Computed values

hexagonal CdZnSe2 (P6_3mc) by DFT-PBE → ρ 5.231 g/cm³, mean NN distance 2.538 Å, a 4.208 Å, lattice parameter c 13.90 Å, average bond length from Cd to its 4 closest atoms 2.650 Å
monoclinic SnGeTeSe (Pm) by rev-vdW-DF2 → ρ 5.917 g/cm³, mean NN distance 2.741 Å, a 4.616 Å, lattice parameter b 4.170 Å, lattice parameter c 11.60 Å, conventional unit cell angle β 90.22 °
monoclinic ZrSnSe2S2 (Cm), (1,1) superlattice by r2SCAN+D3(BJ) → ρ 4.838 g/cm³, mean NN distance 2.585 Å, a 13.68 Å, lattice parameter b 3.726 Å, lattice parameter c 6.554 Å, conventional unit cell angle β 117.4 °
AgIr (P4/nmm), 2 + 2 superlattice by DFT-PBE → ρ 15.50 g/cm³, mean NN distance 2.710 Å, a 2.787 Å, lattice parameter c 8.282 Å, average bond length from Ir to its 12 closest atoms 2.781 Å, average bond length from Ag to its 12 closest atoms 2.892 Å
NbWMo6 (Pmmm), 2 + 2 superlattice by DFT-PBE → ρ 11.03 g/cm³, mean NN distance 2.737 Å, a 3.175 Å, lattice parameter b 6.356 Å, lattice parameter c 12.72 Å, average bond length from W to its 8 closest atoms 2.749 Å
trigonal Ni7Sn2Si2 (P3m1), (2,2) superlattice by DFT-PBE → ρ 7.919 g/cm³, mean NN distance 2.362 Å, a 4.094 Å, lattice parameter c 10.17 Å, average bond length from Sn to its 8 closest atoms 2.602 Å, average bond length from Si to its 8 closest atoms 2.514 Å
orthorhombic InGaP2 (Pmc2_1), (1,1) superlattice by DFT-PBE → ρ 4.352 g/cm³, mean NN distance 2.433 Å, a 4.030 Å, lattice parameter b 7.019 Å, lattice parameter c 6.649 Å, average bond length from In to its 4 closest atoms 2.563 Å
A-type Y2O3 (P-3m1) by DFT-PBE → ρ 5.451 g/cm³, mean NN distance 2.280 Å, a 3.670 Å, lattice parameter c 5.898 Å, average bond length from Y to its 7 closest atoms 2.385 Å; vs experimental value: Y2O3 (cubic, Ia-3): density = 5.03 g/cm³ (X-ray density)
trigonal ZnCdHg2S2Te2 (P3m1), (1,1) superlattice by DFT (LDA) → ρ 6.857 g/cm³, mean NN distance 2.501 Å, a 4.243 Å, lattice parameter c 13.95 Å, average bond length from Cd to its 4 closest atoms 2.661 Å, average bond length from Zn to its 4 closest atoms 2.526 Å
Zr2MoWN4 (P-6m2), 3 + 3 superlattice by DFT-PBE → ρ 8.323 g/cm³, mean NN distance 2.120 Å, a 3.671 Å, lattice parameter c 26.57 Å, average bond length from W to its 5 closest atoms 2.149 Å, average bond length from Mo to its 5 closest atoms 2.166 Å
monoclinic Pd4SiGe3 (Pm) by DFT-r2SCAN → ρ 8.815 g/cm³, mean NN distance 2.476 Å, a 5.709 Å, lattice parameter b 3.551 Å, lattice parameter c 6.240 Å, conventional unit cell angle β 90.06 °
monoclinic Pt2NiPdGe4 (Pm), (2,2) superlattice by DFT-PBE → ρ 10.94 g/cm³, mean NN distance 2.468 Å, a 6.162 Å, lattice parameter b 3.653 Å, lattice parameter c 11.40 Å, conventional unit cell angle β 90.13 °